r2SCAN run on Ta2WB6 (R-3m) (remark: doubtful: the cell and its end members may not have kept one structure) finished: mixing energy relative to TaB₂ and WB₂ in the P6/mmm structure = 4.161 meV per atom